DFT results

According to r2SCAN, orthorhombic FeCrB in Ima2, No. 46 has a volume-normalised absorption cross-section of a small spherical particle in water over 400–700 nm of 11 μm²/μm³ and a volume-normalised absorption cross-section of a small spherical particle in water over 700–1350 nm of 3.6 μm²/μm³. According to r2SCAN, RhGaSn3 in C2/m has a volume-normalised absorption cross-section of a small spherical particle in water over 400–700 nm of 9.7 μm²/μm³ and a volume-normalised absorption cross-section of a small spherical particle in water over 700–1350 nm of 3.4 μm²/μm³.